Q: What does r2SCAN with HSE06 band edges give for substitutional H on the O site in B-Ta$_{2}$O$_{5}$ (Wyckoff 8f, CN = 2 (Ta), ⟨d⟩ = 1.92 Å, best-case growth for this defect, μ − μ(element) = -0.71 eV for H and -4.29 eV for O) (remark: not checked against measurements)?
A: The formation energy with Fermi level at valence band top (charge +1) is -2.62 eV and the formation energy with Fermi level in mid gap is -0.25 eV.

Task: estimate the r2SCAN on r2SCAN+rVV10 geometries result for a surface O atom (bonded to Ir, and to P of the adsorbate; 0.9 Å above the adsorbate-free surface's top heavy atom) beside reacted PCl3 (split into Cl2P (on Ir and O) and Cl (on Ir)) on Ir(111), with a quarter layer of O in fcc hollows (2×2) (coverage 0.98 per nm²) (remark: other products may be lower).
Answer: Bader charge of O (ground state) -1.30 e and Bader charge of O (with the core hole, counting its charge) -0.83 e